[r²SCAN] W0.64Ni0.36 metallic glass (remark: a learned potential made the glass; some cells are partly ordered): mass density (ρ) = 16.2 g cm⁻³
[r2SCAN+rVV10] amorphous La38Nb34Hf28 oxide (remark: a learned potential made the glass): mass density (ρ) = 6.52 g cm⁻³
[r2SCAN+rVV10] a-Se0.63As0.15Ge0.12Te0.1 (remark: a learned potential made the glass): mass density (ρ) = 4.387 g cm⁻³, modulus of elasticity = 14.708 GPa, average coordination number Z = 2.400, average bond length = 2.431 Å, formation energy = -0.070 eV atom⁻¹
[r2SCAN+rVV10] a-Te0.63Sb0.29Se0.08 (remark: a learned potential made the glass): mass density (ρ) = 5.777 g cm⁻³, modulus of elasticity = 20.254 GPa, average coordination number Z = 2.567, average bond length = 2.864 Å, formation energy = 0.008 eV atom⁻¹
[r2SCAN+rVV10] a-La0.57Hf0.43O1.71 (remark: a learned potential made the glass): mass density (ρ) = 7.528 g cm⁻³, modulus of elasticity = 99.712 GPa, mean number of nearest neighbours around a cation = 6.585, average bond length = 2.332 Å, formation energy = -3.755 eV atom⁻¹
[r2SCAN+rVV10] amorphous silicon aluminum magnesium strontium oxynitride (Al/(Si+Al+Mg+Sr) = 0.23, Mg/(Si+Al+Mg+Sr) = 0.23, Sr/(Si+Al+Mg+Sr) = 0.12, N/(N+O) = 0.44) (remark: a learned potential made the glass): mass density (ρ) = 3.17 g cm⁻³
[r2SCAN+rVV10] a-Al0.71Na0.29O1.21 (remark: a learned potential made the glass): mass density (ρ) = 2.75 g cm⁻³
[r²SCAN] W0.53Y0.47 metallic glass (remark: a learned potential made the glass): mass density (ρ) = 9.758 g cm⁻³, average coordination number Z = 12.177, average bond length = 3.197 Å, formation energy = 0.398 eV atom⁻¹